Calculated properties

## K3 Nb1 O9 Ta2 in P3̄m1, #164
GGA-PBE results
volume: 13.1 Å³/atom

## Cu1 Ga2 In1 O4 in P6̄m2, #187
MACE-MPA-0 (machine-learned potential) results
shear modulus (Hill average): 55.42 GPa
Young's modulus (Hill average): 145.0 GPa
elastic constant C11: 217.0 GPa
elastic constant C12: 87.63 GPa
elastic constant C13: 53.70 GPa
elastic constant C33: 318.6 GPa

## Tl2CO in P3m1
SevenNet-l3i5 (machine-learned potential) results
elastic constant C44: 23.26 GPa
Poisson's ratio (Hill average): 0.335
longitudinal speed of sound in a polycrystal: 3.257 km/s
transverse speed of sound in a polycrystal: 1.621 km/s
elastic Debye temperature: 203.3 K

## Ge2 Ir1 Pt1 in Pmn2₁, #31, under 3 GPa
rev-vdW-DF2 results
density of states within about 0.2 eV of the Fermi level: 0.149 states/eV per atom

## Hf1 Lu1 in P6̄m2, #187, in the HfZr lattice
GGA-PBE results
density of states within about 0.2 eV of the Fermi level: 1.227 states/eV per atom
mean Fermi velocity: 2.905 10⁵ m/s

## nickel
GGA-PBE results
density of states within about 0.2 eV of the Fermi level: 1.645 states/eV per atom
mean Fermi velocity: 2.884 10⁵ m/s
spin polarisation near the Fermi level: -78.99 %
largest spin moment on one atom: 0.686 μB
experimental value: ordered moment = 0.6 μB (fcc, for Ni, 0 K, neutron diffraction)

## ordered MnTe₀.₅Se₀.₅ in R3̄m, #166
GGA-PBEsol results
lattice constant a: 3.857 Å
lattice constant c: 18.92 Å
density: 6.468 g/cm³
mean distance to the nearest neighbour: 2.681 Å
shortest distance from Se to its first shell of neighbours: 2.630 Å
longest distance from Se to its first shell of neighbours: 2.630 Å

## Al2 Ga1 In1 P4 in P1, #1
PET-OMat-S (machine-learned potential) results
energy of formation: -0.46 eV/atom

## Ge1 Hf1 N8 Pb2 Si2 in Cm, #8, in the Sn₂HfGeSi₂N₈ lattice
HSE06@PBE results
calculated smallest direct gap: 1.525 eV

## bismuth telluride in R3̄m, #166
PBE+D3(BJ) results
remark: doubtful: the gap is so narrow that the bands may be inverted
hole mass (harmonic mean over directions): 0.064 m_e
experimental value: hole mass = 0.21 m_e (300 K)

## NiMn in P4/mmm
GGA-PBEsol results
density: 8.601 g/cm³
mean distance to the nearest neighbour: 2.479 Å
lattice constant a: 2.479 Å
lattice constant c: 3.571 Å
mean distance from the Ni site to its 12 nearest neighbours: 2.494 Å
experimental value: a = 2.6, c = 3.55 Å (L1_0, small primitive tetragonal cell)

## ordered BaSe₀.₇₅S₀.₂₅ in Pm3̄m, #221
GGA-PBE results
volume: 36.0 Å³/atom

## chromium tantalate in Cmmm, #65, biaxial ε∥ = -1%, (001) plane
GGA-PBEsol results
largest spin moment on one atom: 2.656 μB

## Mn3 N1 Pt1 in P4̄m2, #115, biaxial ε∥ = -2.4%, (001) plane
GGA-PBEsol results
lattice constant a: 3.759 Å
lattice constant c: 3.876 Å
density: 11.34 g/cm³
mean distance to the nearest neighbour: 2.040 Å
shortest distance from N to its first shell of neighbours: 1.884 Å
longest distance from N to its first shell of neighbours: 1.938 Å

## ordered Sn₀.₂₅Ge₀.₇₅Se in Pm, #6
rev-vdW-DF2 results
calculated band gap: 0.57 eV

## ordered Al₀.₇₅In₀.₂₅N in Pm3̄m, #221
GGA-PBEsol results
calculated smallest direct gap: 3.371 eV